{"formula": "orthorhombic platinum dibismuthide", "case": "r²SCAN geometry, a < b < c setting", "xc": "DFT (r2SCAN)", "remark": "without dispersion, so weakly bound layers or chains may lie too far apart", "product ρλ of resistivity and mean free path (constant mean free path, along a) [×10⁻¹⁶ Ω m²]": 43.7, "product ρλ of resistivity and mean free path (constant mean free path, along b) [×10⁻¹⁶ Ω m²]": 40.5, "product ρλ of resistivity and mean free path (constant mean free path, along c) [×10⁻¹⁶ Ω m²]": 38.1, "product ρλ of resistivity and mean free path (constant mean free path, from the conductivity's mean over directions) [×10⁻¹⁶ Ω m²]": 40.6}
{"formula": "Y3Pd4", "sg": "R-3", "case": "r2SCAN structure", "xc": "LAK", "product ρλ of resistivity and mean free path (constant mean free path, along a) [×10⁻¹⁶ Ω m²]": 26.7, "product ρλ of resistivity and mean free path (constant mean free path, along c) [×10⁻¹⁶ Ω m²]": 24.5, "product ρλ of resistivity and mean free path (constant mean free path, from the conductivity's mean over directions) [×10⁻¹⁶ Ω m²]": 25.9}
{"formula": "AuCu3-type LaTl₃", "case": "cell and coordinates from the r²SCAN meta-GGA", "xc": "hybrid DFT (HSE06)", "product ρλ of resistivity and mean free path (constant mean free path) [×10⁻¹⁶ Ω m²]": 13.4}
{"formula": "Lu2Cu2In", "sg": "P4/mbm", "case": "r2SCAN structure", "xc": "r2SCAN+SOC", "product ρλ of resistivity and mean free path (constant mean free path, along a) [×10⁻¹⁶ Ω m²]": 18.1, "product ρλ of resistivity and mean free path (constant mean free path, along c) [×10⁻¹⁶ Ω m²]": 7.92, "product ρλ of resistivity and mean free path (constant mean free path, from the conductivity's mean over directions) [×10⁻¹⁶ Ω m²]": 12.7}
{"formula": "Sc₃Ni₄Ge₄", "sg": "Immm", "case": "r²SCAN geometry, a < b < c setting", "xc": "hybrid DFT (HSE06)", "product ρλ of resistivity and mean free path (constant mean free path, along a) [×10⁻¹⁶ Ω m²]": 19.0, "product ρλ of resistivity and mean free path (constant mean free path, along b) [×10⁻¹⁶ Ω m²]": 36.5, "product ρλ of resistivity and mean free path (constant mean free path, along c) [×10⁻¹⁶ Ω m²]": 33.6, "product ρλ of resistivity and mean free path (constant mean free path, from the conductivity's mean over directions) [×10⁻¹⁶ Ω m²]": 27.3}
{"formula": "Nb5Si3", "sg": "I4/mcm", "case": "r2SCAN structure", "xc": "DFT (PBEsol)", "product ρλ of resistivity and mean free path (constant mean free path, along a) [×10⁻¹⁶ Ω m²]": 18.7, "product ρλ of resistivity and mean free path (constant mean free path, along c) [×10⁻¹⁶ Ω m²]": 16.4, "product ρλ of resistivity and mean free path (constant mean free path, from the conductivity's mean over directions) [×10⁻¹⁶ Ω m²]": 17.9}
{"formula": "Hf2Ge", "sg": "I4/mcm", "case": "r2SCAN structure", "xc": "r2SCAN+SOC", "product ρλ of resistivity and mean free path (constant mean free path, along a) [×10⁻¹⁶ Ω m²]": 30.4, "product ρλ of resistivity and mean free path (constant mean free path, along c) [×10⁻¹⁶ Ω m²]": 11.1, "product ρλ of resistivity and mean free path (constant mean free path, from the conductivity's mean over directions) [×10⁻¹⁶ Ω m²]": 19.2}
{"formula": "Ca2Au2Pb", "sg": "P4/mbm", "case": "r2SCAN structure", "xc": "DFT (r2SCAN)", "product ρλ of resistivity and mean free path (constant mean free path, along a) [×10⁻¹⁶ Ω m²]": 19.5, "product ρλ of resistivity and mean free path (constant mean free path, along c) [×10⁻¹⁶ Ω m²]": 12.1, "product ρλ of resistivity and mean free path (constant mean free path, from the conductivity's mean over directions) [×10⁻¹⁶ Ω m²]": 16.2}